compound; symmetry; system; functional; remark; enthalpy of formation [eV atom⁻¹]; experiment
Sn₄PbHgSe₆; C2/m, #12; -; r²SCAN; -; -0.39; -
In₃Au₂Sb₃P₂; C2/m, #12; -; GGA-PBEsol; -; 0.00; -
Mo3Ga4; Immm; -; SevenNet-0 (machine-learned potential); -; -0.08; -
Ir₄Pt₄Cu₅Ni; P1, #1; -; r²SCAN; -; 0.03; -
PdTeO₃; P2₁/m, #11; free-standing 2D crystal, 1-layer; GGA-PBEsol; doubtful: it includes the strain energy of another functional's geometry; -0.56; -
ScBiSb₂Se₆; Cm, #8; -; SG4; doubtful: it includes the strain energy of another functional's geometry; -0.62; -
ordered LaPtSi₀.₅Ge₁.₅; Amm2, #38; -; PET-MAD-S 1.6 (machine-learned potential); -; -1.00; -
WFe₂Al; P4/mmm, #123; -; GGA-PBEsol; -; -0.21; -
MgCd₂Se₃; Imm2, #44; -; HSE; -; -0.97; -
TiWN; I4₁md, #109; -; r²SCAN+SOC; -; -0.82; -
TaIrNi4; F-43m; -; HSE; -; -0.20; -
Ba4MgCd3; Im-3m; -; GGA-PBEsol; -; -0.24; -
Hf₂Rh₂Au; P4/mbm, #127; -; optB86b-vdW; doubtful: it includes the strain energy of another functional's geometry; -0.74; -
LuNbO4; C2/m; -; MACE-MPA-0 (machine-learned potential); -; -3.27; -
Sr2LaTaO6; C2/m; -; MS0; -; -3.27; -
ZnGa4Al5; P2/m; -; PET-OMat-S (machine-learned potential); -; 0.04; -
Nb₂S₉; P1̄, #2; -; rVV10; -; -0.70; -
FrTl₂Cl₃; I4/mmm, #139; -; HSE; -; -1.36; -
Na₂PtTe₂; Cmc2₁, #36; -; GGA-PBEsol; -; -0.65; -
BaSrCu₃O₅; Amm2, #38; -; SevenNet-0 (machine-learned potential); -; -1.47; -
Li2O; Fm-3m; -; HSE; -; -1.89; formation enthalpy -142.6 kcal/mol, or -2.061 eV/atom (anti-fluorite, 298 K)
Hf₂Zr₂Ni₃As₈; P4̄m2, #115; -; WC; doubtful: it includes the strain energy of another functional's geometry; -0.77; -
ZrRu₂Si₂; I4/mmm, #139; -; optB88-vdW; doubtful: it includes the strain energy of another functional's geometry; -0.68; -
ordered GaSb₀.₈₇₅P₀.₁₂₅; P3m1, #156; -; r²SCAN+D3(BJ); doubtful: it includes the strain energy of another functional's geometry; -0.21; -